Relaxed structures from a DFT study of the gas-phase ligand exchange RhH(CO)4 + SiH3N(CH3)2 → Rh(N(CH3)2)(CO)4 + SiH4

They can include metastable forms and fragments. Learned potentials proposed many of the starting structures.

A free molecule (6 C, 6 H, 1 N, 4 O and 1 Rh atoms, singlet), relaxed in ωB97X-D3(BJ):
18
pbc="F F F"
Rh 0.19 -1.015 0.557
C 0.915 1.546 -0.77
H 0.906 2.152 0.163
H 0.754 2.249 -1.609
H 1.929 1.134 -0.882
N -0.093 0.501 -0.823
C -1.411 1.11 -0.775
H -1.512 1.824 -1.614
H -1.625 1.678 0.158
H -2.206 0.359 -0.889
C -0.071 0.351 1.931
O -0.227 1.171 2.703
C 0.452 -2.429 1.857
O 0.6 -3.231 2.648
C -1.3 -1.968 -0.384
O -2.119 -2.506 -0.956
C 1.929 -1.361 -0.375
O 2.891 -1.565 -0.941
